DFT results

When an isolated Sb adatom at a close-packed step edge of Ir(100) is calculated with RPBE (remark: not checked against measurements), the adsorption energy at the step's foot, from the free atom (negative if bound) is -4.812 eV.
We ran GGA-PBEsol on a single Cu adatom at an A step (with a square microfacet) of Pd(111) (remark: the same calculation in r2SCAN+rVV10 missed its lab check on metal adatoms) and found that its adsorption energy at the step's foot, from the free atom (negative if bound) is -4.064 eV.